DFT results

PET-MAD-S 1.6+D3(BJ) (machine-learned potential) gives ZnGeN2 in R-3m (-1.2% biaxial strain in the (0001) plane) a strain energy Es of 4.985 meV per atom and a half-trace of the in-plane stress tensor (compression negative) of -7.279 GPa. DFT (r2SCAN) gives hexagonal close-packed Ti (at 9 gigapascals) a (ρλ)_ab of 12.49 10⁻¹⁶ Ω m² and a ρ0λ along c of 9.740 10⁻¹⁶ Ω m².